bare, unpassivated (110) RuAl, surface Al atom (bonded to 6 Ru and 2 Al, and to W of the adsorbate; 0.3 Å below the adsorbate-free surface's top heavy atom) beside intact adsorbed WCl5, coverage 1.00 per nm² by PBEsol ΔSCF on r²SCAN+rVV10 geometries (remark: its lab check passed, but had no case like this; its calibration, in a metal, may not carry over; at best metastable, as a reacted form is lower) -> EB(Al 2p3/2) (EF = 0, calibrated to one experimental line) 71.38 eV
bare, unpassivated (110) NiAl, surface Al atom (bonded to 6 Ni and 2 Al, and to N of the adsorbate; 0.2 Å above the adsorbate-free surface's top heavy atom) beside intact adsorbed N2H4, coverage 1.08 per nm² by PBEsol ΔSCF on r²SCAN+rVV10 geometries (remark: its lab check passed, but had no case like this; its calibration, in a metal, may not carry over) -> EB(Al 2p3/2) (EF = 0, calibrated to one experimental line) 72.70 eV
F-covered AlN(0001) (3 F per 4 topmost Al), surface Al atom (bonded to F and 3 N; 1.7 Å below the adsorbate-free surface's top heavy atom; one of 2 alike) beside intact adsorbed HfCl4, coverage 1.00 per nm² by HSE06 ΔSCF on r²SCAN+rVV10 geometries (remark: its lab check passed, but had no case like this; the slab has an unscreened polarization field; the slab's own field lowers the top's lines by roughly 0.55 eV against the substrate's; its calibration, in a metal, may not carry over; a bond of the surface opens) -> Al 2p3/2 core-electron binding energy (CEBE) from the adsorbate-free substrate's vacuum level on a scale anchored to one measured line 79.76 eV
chlorine-passivated Si(111) surface with one Cl per outermost Si atom, Al atom (in C2H6Al; bonded to 2 C, and to Cl of the surface) of reacted AlMe3 (split into C2H6AlCl (with Cl from the slab, with no bond to the surface) and CH3 (on Si)), coverage 0.87 per nm² by r²SCAN ΔSCF on r²SCAN+rVV10 geometries (remark: its lab check passed, but had no case like this; its calibration, in a metal, may not carry over; other products may be lower) -> Al 2p3/2 core-electron binding energy (CEBE) from the adsorbate-free substrate's vacuum level on a scale anchored to one measured line 79.27 eV
CH3-functionalized a-SiO2 with 4.1 Si-CH3 sites per nm², Al atom (bonded to 3 C, and to O of the surface) of intact adsorbed AlEt3, coverage 0.69 per nm² by PBEsol ΔSCF on r²SCAN+rVV10 geometries (remark: its lab check passed, but had no case like this; one small patch, and a learned potential made the glass; its calibration, in a metal, may not carry over; at best metastable, as a reacted form is lower) -> Al 2p3/2 core-electron binding energy (CEBE) from the adsorbate-free substrate's vacuum level on a scale anchored to one measured line 76.89 eV
clean α-Al2O3(0001) slab, surface Al atom (bonded to 3 O, and to Cl of the adsorbate; 0.3 Å above the adsorbate-free surface's top heavy atom) beside reacted GeCl4 (split into Cl3Ge (on Al and O) and Cl (on Al)), coverage 0.73 per nm² by HSE06 ΔSCF on r²SCAN+rVV10 geometries (remark: its lab check passed, but had no case like this; its calibration, in a metal, may not carry over; other products may be lower) -> Al 2p3/2 core-electron binding energy (CEBE) from the adsorbate-free substrate's vacuum level on a scale anchored to one measured line 78.83 eV
amorphous Si3N4 surface with 4.3 NH2 and 4.3 NH groups per nm², Al atom (bonded to O and 2 C, and to N of the surface) of intact adsorbed AlMe2(OiPr), coverage 0.86 per nm² by r²SCAN ΔSCF on r²SCAN+rVV10 geometries (remark: its lab check passed, but had no case like this; one small patch, and a learned potential made the glass; the surface is metastable, as it has a lower form; its calibration, in a metal, may not carry over) -> Al 2p3/2 core-electron binding energy (CEBE) from the adsorbate-free substrate's vacuum level on a scale anchored to one measured line 76.85 eV
bare Al(111), surface Al atom (bonded to 9 Al, and to Ru of the adsorbate; 0.2 Å above the adsorbate-free surface's top heavy atom; one of 3 alike) beside the adsorbed product of the step Ru(dmbd)(CO)3 → Ru(dmbd)(CO)2* + CO* (dmbd = 2,3-dimethylbutadiene), coverage 0.91 per nm² by r²SCAN ΔSCF on r²SCAN+rVV10 geometries (remark: its lab check passed, but had no case like this; the product may have lower forms) -> EB(Al 2p3/2) (EF = 0, calibrated to one experimental line) 72.84 eV, ΔEB(Al 2p3/2) relative to the substrate line 0.19 eV, initial-state component of the Al 2p3/2 binding energy shift with respect to the substrate line 0.26 eV, final-state relaxation term in BE(Al 2p3/2) − BE(substrate Al 2p3/2) -0.07 eV